PET-OMat-S (machine-learned potential) run on CrTiSr2O6 (P4/mmm, tetragonal), -1.5% biaxial strain in the (001) plane finished: energy difference ΔE with respect to the unstrained lattice = 4.863 meV atom⁻¹, mean in-plane stress (negative in compression) = -4.633 GPa
PBE run on ordered GaP0.875Sb0.125 (Cm, monoclinic), +4.5% uniaxial strain along [010] finished: energy difference ΔE with respect to the unstrained lattice = 15.18 meV atom⁻¹, uniaxial stress (+ tensile, − compressive) = 4.863 GPa
PBEsol run on CuPt-ordered Ga0.5Al0.5As (R3m, rhombohedral), +1.2% uniaxial strain along [0001] finished: energy difference ΔE with respect to the unstrained lattice = 1.257 meV atom⁻¹, uniaxial stress (+ tensile, − compressive) = 1.494 GPa
SevenNet-0 (machine-learned potential) run on SnHfZn2O6 (R3, rhombohedral), +2.4% biaxial strain in the (11-20) plane finished: energy difference ΔE with respect to the unstrained lattice = 10.36 meV atom⁻¹, mean in-plane stress (negative in compression) = 5.699 GPa
PET-OMAD-S (machine-learned potential) run on Ir3Ti3GeSi2 (P-6, hexagonal), +2% biaxial strain in the (0001) plane, other dimensions held finished: energy difference ΔE with respect to the unstrained lattice = 17.19 meV atom⁻¹, mean in-plane stress (negative in compression) = 9.012 GPa
PET-OMAD-S (machine-learned potential) run on Ba2TiSnO6 (P4/mmm), -3% biaxial strain in the (001) plane, other dimensions held finished: energy difference ΔE with respect to the unstrained lattice = 31.63 meV atom⁻¹, mean in-plane stress (negative in compression) = -13.87 GPa
PBEsol run on BiCoZr (F-43m, cubic), -1% uniaxial strain along [001] finished: energy difference ΔE with respect to the unstrained lattice = 1.452 meV atom⁻¹, uniaxial stress (+ tensile, − compressive) = -2.392 GPa
MACE-MPA-0 (machine-learned potential) run on Ta2ScYO8 (P2, monoclinic), +1.6% uniaxial strain along [010] finished: energy difference ΔE with respect to the unstrained lattice = 1.201 meV atom⁻¹, uniaxial stress (+ tensile, − compressive) = 1.936 GPa